orthorhombic intermetallic SrInAl (Ima2, No. 46) by r2SCAN meta-GGA => Sr 4d projected DOS at the Fermi level (states/eV per Sr atom) 0.20, In 5s projected DOS at the Fermi level (states/eV per In atom) 0.031, In 5p projected DOS at the Fermi level (states/eV per In atom) 0.15, Al 3p projected DOS at the Fermi level (states/eV per Al atom) 0.18
monoclinic intermetallic Y2Mg3Ga2 (C2/m, No. 12) by r2SCAN meta-GGA => Y 4d projected DOS at the Fermi level (states/eV per Y atom) 1.26, Ga 4s projected DOS at the Fermi level (states/eV per Ga atom) 0.028, Ga 4p projected DOS at the Fermi level (states/eV per Ga atom) 0.48
La2In3Sn3 (Pmmm) by r2SCAN meta-GGA => La 5d projected DOS at the Fermi level (states/eV per La atom) 0.46, La 4f projected DOS at the Fermi level (states/eV per La atom) 0.15, In 5s projected DOS at the Fermi level (states/eV per In atom) 0.12, In 5p projected DOS at the Fermi level (states/eV per In atom) 0.32, Sn 5s projected DOS at the Fermi level (states/eV per Sn atom) 0.063, Sn 5p projected DOS at the Fermi level (states/eV per Sn atom) 0.37
orthorhombic Sr3PdP4 (strontium palladium phosphide) (Immm, No. 71) by r2SCAN meta-GGA => Sr 4d projected DOS at the Fermi level (states/eV per Sr atom) 0.089, Pd 4d projected DOS at the Fermi level (states/eV per Pd atom) 0.26, P 3p projected DOS at the Fermi level (states/eV per P atom) 0.20
tetragonal intermetallic Ti3Rh2Pt (P4/mmm, No. 123) by r2SCAN meta-GGA => Ti 3d projected DOS at the Fermi level (states/eV per Ti atom) 1.16, Rh 4d projected DOS at the Fermi level (states/eV per Rh atom) 0.50, Pt 5d projected DOS at the Fermi level (states/eV per Pt atom) 0.27
orthorhombic ordered CrAs0.25P0.75 (Pmm2, No. 25) by r2SCAN meta-GGA => Cr 3d projected DOS at the Fermi level (states/eV per Cr atom) 0.49, As 4s projected DOS at the Fermi level (states/eV per As atom) 0.007, As 4p projected DOS at the Fermi level (states/eV per As atom) 0.21, P 3p projected DOS at the Fermi level (states/eV per P atom) 0.18
orthorhombic Ir3InB2 (iridium indium boride) (Pmma, No. 51) by r2SCAN meta-GGA => Ir 5d projected DOS at the Fermi level (states/eV per Ir atom) 0.42, In 5s projected DOS at the Fermi level (states/eV per In atom) 0.022, In 5p projected DOS at the Fermi level (states/eV per In atom) 0.11, B 2p projected DOS at the Fermi level (states/eV per B atom) 0.087
monoclinic La6BiSb5 (lanthanum bismuth antimonide) (C2/m, No. 12) by r2SCAN+rVV10 => La 5d projected DOS at the Fermi level (states/eV per La atom) 0.062, La 4f projected DOS at the Fermi level (states/eV per La atom) 0.017, Bi 6s projected DOS at the Fermi level (states/eV per Bi atom) 0.00, Bi 6p projected DOS at the Fermi level (states/eV per Bi atom) 0.070, Sb 5s projected DOS at the Fermi level (states/eV per Sb atom) 0.00, Sb 5p projected DOS at the Fermi level (states/eV per Sb atom) 0.057